According to r2SCAN+rVV10, the (0001) surface of GaN, three quarters of its topmost gallium atoms capped by OH and the remainder by H2O, following adsorption of 3.8 HCl per square nanometer (lateral cell area of 1.05 nm²) (remark: a rebuilt layer, which a real surface needn't reach; from a provisional projection; the polar slab has an unscreened field; the starting surface has a lower form) has a mean ICOHP in the starting surface of the nitrogen–gallium back bonds that remain intact, surface N subsequently bonded to 1 added H of -5.75 eV and an average N-Ga back-bond ICOHP after surface modification (unbroken bonds, surface N with 1 added H) of -5.64 eV.